{"formula": "ScZr3N3", "sg": "Cm, No. 8", "case": "spin-orbit: if heavy", "xc": "linear response in r2SCAN", "electron-phonon coupling λ in r2SCAN, with any correction for spin-orbit coupling": 0.33}